* 4H-silicon carbide, Ag_i, net spin moment: 1 μB for charge 0, 0 μB for charge -1, metastable defect configuration for charge -1: r2SCAN meta-GGA (remark: one charge is never the lowest (negative U); such values missed their lab check) structural relaxation energy of the q = 0 state from the atomic positions of the q = -1 state 0.45 eV, Huang-Rhys parameter for charge state 0, from the relaxed geometry of charge state -1 10, ħω_eff, charge state q = 0, along the 0/-1 configuration coordinate 37 meV, structural relaxation energy of the q = -1 state from the atomic positions of the q = 0 state 0.41 eV, Huang-Rhys parameter for charge state -1, from the relaxed geometry of charge state 0 9.1, ħω_eff, charge state q = -1, along the 0/-1 configuration coordinate 38 meV
* monoclinic hafnium oxide (#14), Au_Hf, M_tot = 0 μ_B at q = -3, M_tot = 1 μ_B at q = -4: r2SCAN meta-GGA (remark: it has rearranged away from the named sites; one charge is never the lowest (negative U); from an extrapolated curve; such values missed their lab check) structural relaxation energy of the q = -4 state from the atomic positions of the q = -3 state 1.41 eV, Huang-Rhys parameter for charge state -4, from the relaxed geometry of charge state -3 69
* alpha-quartz silica, Cu_Si, M_tot = 3 μ_B at q = 0, M_tot = 2 μ_B at q = -1: DD-r²SCAN (remark: such values missed their lab check) structural relaxation energy of the q = 0 state from the atomic positions of the q = -1 state 1.43 eV, Huang-Rhys parameter for charge state 0, from the relaxed geometry of charge state -1 37, ħω_eff, charge state q = 0, along the 0/-1 configuration coordinate 32 meV, structural relaxation energy of the q = -1 state from the atomic positions of the q = 0 state 1.78 eV, Huang-Rhys parameter for charge state -1, from the relaxed geometry of charge state 0 38, ħω_eff, charge state q = -1, along the 0/-1 configuration coordinate 41 meV
* wurtzite gallium nitride, H_i, M_tot = 1 μ_B at q = 0, M_tot = 0 μ_B at q = -1: HISS (remark: one charge is never the lowest (negative U); such values missed their lab check) structural relaxation energy of the q = 0 state from the atomic positions of the q = -1 state 1.03 eV, Huang-Rhys parameter for charge state 0, from the relaxed geometry of charge state -1 24, ħω_eff, charge state q = 0, along the 0/-1 configuration coordinate 39 meV, structural relaxation energy of the q = -1 state from the atomic positions of the q = 0 state 1.23 eV, Huang-Rhys parameter for charge state -1, from the relaxed geometry of charge state 0 26, ħω_eff, charge state q = -1, along the 0/-1 configuration coordinate 45 meV
* alpha-alumina, C_i, M_tot = 0 μ_B at q = 0, M_tot = 1 μ_B at q = -1: r2SCAN meta-GGA (remark: a lower electronic state was found; such values missed their lab check) structural relaxation energy of the q = 0 state from the atomic positions of the q = -1 state 1.70 eV, Huang-Rhys parameter for charge state 0, from the relaxed geometry of charge state -1 32, ħω_eff, charge state q = 0, along the 0/-1 configuration coordinate 47 meV, structural relaxation energy of the q = -1 state from the atomic positions of the q = 0 state 1.68 eV, Huang-Rhys parameter for charge state -1, from the relaxed geometry of charge state 0 32, ħω_eff, charge state q = -1, along the 0/-1 configuration coordinate 46 meV
* InGaZnO4 (P2/m), Zn on Ga's site next to a vacancy of O, with its cations ordered, on the O site with 2 Ga + 2 Zn neighbours at a mean 1.99 Å, net spin 1 μB at charge 0 and 0 μB at charge -1: HSE06 hybrid DFT (remark: one charge is never the lowest (negative U); from an extrapolated curve; such values missed their lab check) structural relaxation energy of the q = -1 state from the atomic positions of the q = 0 state 0.94 eV, Huang-Rhys parameter for charge state -1, from the relaxed geometry of charge state 0 37
* silicon-I, C_Si-As_Si associate, M_tot = 0 μ_B at q = +1, M_tot = 1 μ_B at q = 0: HSE06 hybrid DFT (remark: the pair isn't bound at some charges; from an extrapolated curve; such values missed their lab check) structural relaxation energy of the q = 0 state from the atomic positions of the q = +1 state 0.46 eV, Huang-Rhys parameter for charge state 0, from the relaxed geometry of charge state +1 23
* beta-silicon nitride, Pb_Si, M_tot = 0 μ_B at q = 0, M_tot = 1 μ_B at q = -1: r2SCAN meta-GGA (remark: one charge is never the lowest (negative U); such values missed their lab check) structural relaxation energy of the q = 0 state from the atomic positions of the q = -1 state 0.94 eV, Huang-Rhys parameter for charge state 0, from the relaxed geometry of charge state -1 17, ħω_eff, charge state q = 0, along the 0/-1 configuration coordinate 47 meV, structural relaxation energy of the q = -1 state from the atomic positions of the q = 0 state 0.90 eV, Huang-Rhys parameter for charge state -1, from the relaxed geometry of charge state 0 18, ħω_eff, charge state q = -1, along the 0/-1 configuration coordinate 43 meV